Simulation summary

platinum sesquioxide (Pt₂O₃) (No. 40) by r2SCAN -> enthalpy of formation -0.46 eV per atom
Cs₄Fe₃MnO₈ (No. 1) by HSE06 -> enthalpy of formation -1.71 eV per atom
carbon (C) (No. 227), treated as non-magnetic by r2SCAN -> enthalpy of formation 0.11 eV per atom; vs expt.: C (diamond, Fd-3m): formation enthalpy = 1.895 kJ/mol (298 K, relative to graphite)
FeHf₂Nb (No. 164) by r2SCAN -> enthalpy of formation -0.05 eV per atom
HfMn₃N₅Sr (No. 63) by HSE06 -> enthalpy of formation -0.75 eV per atom
SrY2BiSe6 (P-1) by r2SCAN -> enthalpy of formation -1.66 eV per atom
CaClO₃ScSr (No. 129) by r2SCAN+rVV10 -> enthalpy of formation -3.37 eV per atom
antipolar orthorhombic hafnia by r2SCAN -> enthalpy of formation -3.79 eV per atom; vs expt.: HfO2 (monoclinic, P21/c): formation enthalpy = -1144.7 kJ/mol (298 K)
Mo2CoNiPt3 (Cmcm) by r2SCAN -> enthalpy of formation -0.19 eV per atom
N₆ScTa₃ (No. 73) by r2SCAN -> enthalpy of formation -1.44 eV per atom
Li7O3 (Pmmn) by r2SCAN -> enthalpy of formation -1.76 eV per atom
AsSb₃Y₄ (No. 221) by r2SCAN+rVV10 -> enthalpy of formation -1.47 eV per atom